crystal  space group  system  functional  remark  result  lab value
As₂CsRh₂  I4/mmm  -  r2SCAN  -  modulus of rigidity 35 GPa; elastic modulus (E) 85 GPa  -
O₅RbY₃  Pnma  -  r2SCAN  -  compression modulus 70 GPa  -
LiCu3  I4/mmm  -  r2SCAN  -  average volume per atom 12 Å3/atom  -
AsCu₅Pt₆  Immm  -  r2SCAN  -  compression modulus 207 GPa  -
FeGa₂Mn  P4/mmm  -  r2SCAN  -  calculated density 7.74 g/cm³; energy relative to competing phases -2 meV/atom; E_coh 3.58 eV atom⁻¹; DOS at the Fermi level 0.44 per eV per atom  -
Al₄CdO₇  C2/c  -  a calculation of effective masses (r²SCAN on HSE06's structure, without spin-orbit coupling)  -  electron effective mass for density of states calculations 0.42 m_e; m*_DOS,h 6.63 m_e; ⟨m_h*⟩ 2.20 m_e; smallest splitting between the lowest and next conduction bands near the conduction band minimum 2.35 eV; smallest principal value of the conduction-band effective mass tensor 0.41 m_e; maximum directional electron effective mass 0.45 m_e  -
Au₄CdGe₂S₇  Cc  -  HSE06  -  computed minimum direct band gap 2.23 eV; computed E_g (with SOC) 2.15 eV; calculated density 6.28 g/cm³; energy relative to competing phases 115 meV/atom  -
Bi₄InTe₇  P-3m1  -  PBEsol  -  average volume per atom 33 Å3/atom  -
AsSbSe₃  Pnma  (100) surface plane, slab: large  the study of adsorption in HSE06 (starting from r²SCAN+rVV10's structures)  -  E_ads of CO (HSE06) -0.01 eV  -
Ag2S3  Fdd2  -  HSE06  -  computed minimum direct band gap 1.76 eV  -
Be2Si2As3P  C2  -  r2SCAN  -  compression modulus 88 GPa  -
Bi₃LaS₆  P2₁/m  -  r²SCAN+rVV10  -  modulus of rigidity 20 GPa; elastic modulus (E) 53 GPa  -
Al₅Ca₂Rh₃  Ibam  -  r2SCAN  -  net spin moment 0.0 μB per atom  -
Pt₃SbSn₂  Cmcm  neutral vacancy on the Sn sublattice (V_Sn), Sn-rich conditions  r2SCAN  -  E_form 2.0 eV  -
SSbSc₂  R-3m  -  r²SCAN+rVV10  -  average volume per atom 21 Å3/atom  -
Br₁₆Ca₅Pb₂V  Cm  -  HSEsol  -  average volume per atom 34 Å3/atom  -
Cu₁₆La₇LuO₃₂  C2  -  HSE06  the magnetic order is undecided  net spin moment 0.0 μB per atom  -
Ba₂CaO₆Se  Fm-3m  -  r2SCAN  -  calculated density 5.89 g/cm³; E_coh 4.95 eV atom⁻¹  -
InLiSTe  I2₁2₁2₁  -  r²SCAN+rVV10  -  calculated density 4.31 g/cm³; energy relative to competing phases 26 meV/atom; E_coh 3.37 eV atom⁻¹  -
Zn3Al2Te6  P1  (-111) surface  r²SCAN+rVV10  -  surface energy 0.6 J/m^2  -
Eu2OsH5  I4mm  -  r2SCAN  -  compression modulus 58 GPa  -
Cu₅O₁₀V₂  P-1  -  r²SCAN+U+rVV10  -  compression modulus 72 GPa  -
MgSnZn  F-43m  -  r2SCAN  -  compression modulus 57 GPa  -
La2MgAl7  P-4m2  -  r²SCAN+rVV10  -  calculated density 3.76 g/cm³; energy relative to competing phases 20 meV/atom; E_coh 4.01 eV atom⁻¹; DOS at the Fermi level 0.57 per eV per atom  -
N₃Y₄  R-3m  neutral vacancy on the N sublattice (V_N), N-rich conditions  r2SCAN  -  E_form 4.4 eV  -
Cu4Ge  I4/m  (121) surface  r2SCAN  on (121), next to Cu  ΔE‡_diss from H₂(g) (r²SCAN) 0.428 eV; DFT-r2SCAN energy of side-by-side H₂ dissociation products -0.72 eV; E_TS(H₂ dissociation, r²SCAN) 0.43 eV  -
CaMgO₇Si₂Sr  P2₁  -  DD-r²SCANH with spin-orbit coupling  -  DD-r²SCANH direct–fundamental gap difference E_g,dir − E_g 0.38 eV  -
Mn2Fe(PO4)3  Pm  -  r²SCAN+U  -  compression modulus 56 GPa  -
CrVO4-type indium orthophosphate  Cmcm  -  HSE06  -  computed minimum direct band gap 4.84 eV; computed E_g (with SOC) 4.54 eV  band gap = 4.5 eV (orthorhombic)
SSc₂Si  Cmcm  -  RPA on RPBE's orbitals, for r²SCAN's lowest face  -  RPA surface energy 0.71 J/m^2  -
K₂SbF₅ (potassium pentafluoroantimonate)  Cmcm  -  r2SCAN  -  net spin moment 0.0 μB per atom  -
B3 beryllium telluride  -  -  derived from a search for surface states (r²SCAN)  -  fraction of the bulk semilocal band gap retained at the surface 84 %  -